Calculated properties

C<sub>30</sub>H<sub>22</sub>Cl<sub>4</sub>CuN<sub>8</sub>O<sub>4</sub> (space group P-1)
functional: r2SCAN+rVV10
net moment: 0.01 μB/atom

Ba2SrIn2As4 (space group C2/m)
functional: r2SCAN+rVV10
nearest neighbours (In–As): 2.59 Å
nearest neighbours (Sr–As): 3.15 Å
nearest neighbours (Ba–As): 3.34 Å

CuInTeS (space group Cc)
functional: r2SCAN+rVV10
electrons per atom (filled shells, Cu 3d): 9.8
band centre from the valence band top (filled shells, Cu 3d): -2.03 eV
electrons per atom (filled shells, In 5s): 1.1
band centre from the valence band top (filled shells, In 5s): -6.59 eV
electrons per atom (filled shells, In 5p): 1.6
electrons per atom (filled shells, Te 5s): 1.7

Li<sub>3</sub>CaCoN<sub>3</sub> (space group R-3)
functional: DFT (r2SCAN)
energy of formation: -0.51 eV/atom